First-principles data

Within r²SCAN+rVV10, niobium triselenide in #11 is found to have a net moment of 0.00 μB/atom.

orthorhombic aluminum molybdate was studied in r2SCAN, where its net moment equals 0.00 μB/atom.